DFT results

* PdMo13S26 in P-1: HSE06+D3 volume per atom 17 Å³ per atom
* tetragonal ordered Mg0.8Cd0.2O in I4/m, tetragonal: DFT-r2SCAN calculated band gap 3.1 eV
* orthorhombic LaOS in Cmce, orthorhombic: DFT-r2SCAN B0 93 GPa
* monoclinic ordered PdGe0.5Si0.5(011) surface in P21/m, monoclinic: DFT-r2SCAN E_surf 1.1 J/m2
* orthorhombic CaSc4O6 in Cmcm, orthorhombic: DFT-r2SCAN net magnetization 0.0 μB/atom
* tetragonal MnIn4As5(120) surface in I-4, tetragonal, slab: large: learned potential, on a structure that it relaxed and DFT didn't E_ads(H) from an ML potential on its own relaxed geometry without DFT relaxation -0.75 eV, ML-potential ΔE_ads(CO) on the ML-relaxed, not DFT-relaxed, structure -0.53 eV, E_ads(H) − E_ads(CO) (ML potential energies and geometry, not DFT-relaxed) -0.22 eV
* monoclinic ZnBe2Se3 in Cc, monoclinic, H interstitial (H_i): the study of a defect (r²SCAN, against HSE06's band edges) defect formation energy at mid-gap under the most favorable growth conditions 2.37 eV
* tetragonal MgZrBi in P4/nmm, tetragonal: r²SCAN+rVV10 net magnetization 0.0 μB/atom
* orthorhombic Nd2CuGa3(110) surface in Imm2, orthorhombic: DFT-PBEsol work function 3.6 eV
* cubic HfTe3O8 in Ia-3, cubic: DFT-r2SCAN (remark: without LO-TO splitting) highest Γ-point phonon frequency 886 cm-1
* HgOS in P1: r²SCAN+rVV10 enthalpy of formation -0.7 eV/atom
* HgInAsSe in R3m: DFT-HSE06 calculated smallest direct gap 0.20 eV, calculated Eg^SOC 0.08 eV
* trigonal CoNi2H in P-3m1, trigonal: DFT-r2SCAN volumetric mass density 8.72 g/cc, decomposition energy ΔEd (compound minus competing phases) 54 meV per atom, cohesive energy Ec 4.06 eV/atom, DOS at the Fermi level 0.92 per eV per atom
* monoclinic Zr2Ti2WC5 in C2/m, monoclinic, isolated Cu solute atom: DFT-r2SCAN solution enthalpy ΔH_sol of copper 1.93 eV, copper solution energy E_sol at saturation 1.93 eV, volume change per Cu solute atom 9.6 Å^3, solution enthalpy difference (at saturation minus from the element) 0.00 eV
* hexagonal Be4TeO7 in P63mc, hexagonal: DFT-r2SCAN volumetric mass density 4.20 g/cc, decomposition energy ΔEd (compound minus competing phases) -65 meV per atom, cohesive energy Ec 5.47 eV/atom; vs measured: Be4TeO7 (cubic, F-43m): density = 4.2 g/cm³ (powder, measured density)
* hexagonal Ta36InSi17C18 in P-6m2, hexagonal: DFT-r2SCAN enthalpy of formation -0.6 eV/atom
* rhombohedral KLa12Sn2VO24 in R3, rhombohedral: DFT-r2SCAN enthalpy of formation -3.2 eV/atom
* orthorhombic CoTeSe in Pbca, orthorhombic: DFT-r2SCAN volumetric mass density 7.48 g/cc, cohesive energy Ec 3.39 eV/atom, DOS at the Fermi level 0.25 per eV per atom
* orthorhombic Mg15TeSe2S12 in Imm2, orthorhombic: DFT-r2SCAN net magnetization 0.0 μB/atom
* orthorhombic ordered Cd0.75Zn0.25O in Pmn21, orthorhombic: DFT-r2SCAN volume per atom 13 Å³ per atom
* Mg7VO8 in Fm-3m, (100) surface: DFT-r2SCAN E_surf 3.1 J/m2
* trigonal CaCdF4 in P-3m1, trigonal: DFT-HSE06 calculated smallest direct gap 6.19 eV, calculated Eg^SOC 5.76 eV
* rhombohedral La2MgGeO6 in R-3, rhombohedral: HSE06, of the electrons alone, at long wavelengths linear birefringence 0.037, refractive index n 2.035
* triclinic TiV3W6Hg2 in P-1, triclinic: DFT-r2SCAN net magnetization 0.0 μB/atom
* tetragonal Sr4SmAsS4 in I4/m, tetragonal: r²SCAN+rVV10 volumetric mass density 4.32 g/cc, decomposition energy ΔEd (compound minus competing phases) 60 meV per atom
* tetragonal CsTa25Te6Se4 in P4, tetragonal: r²SCAN+rVV10 volumetric mass density 11.24 g/cc, decomposition energy ΔEd (compound minus competing phases) 40 meV per atom, cohesive energy Ec 6.85 eV/atom, DOS at the Fermi level 0.61 per eV per atom
* zircon-type tantalum borate: G₀W₀@r²SCAN (with r²SCAN's spin-orbit coupling added) calculated G₀W₀+SOC gap difference Eg(direct) − Eg(fundamental) 0.04 eV
* tetragonal BaCuMgInSe4 in I-4, tetragonal: DD-RSH-CAM with spin-orbit coupling calculated difference between the lowest direct and fundamental band gaps (E_dir − Eg) in DD-RSH-CAM 0.31 eV
* tetragonal KYPt2 in P4/mmm, tetragonal: DFT-r2SCAN calculated band gap 0.0 eV
* cubic Zr2SiN4 in Fd-3m, cubic: r²SCANh net magnetization 0.0 μB/atom
* orthorhombic NbPtAl in Imma, orthorhombic: DFT-r2SCAN calculated band gap 0.0 eV
* tetragonal TlPr4Te3 in I4/mmm, tetragonal, neutral vacancy on the Te sublattice (VTe), tellurium-rich environment: r²SCAN+rVV10 ΔEf 4.5 eV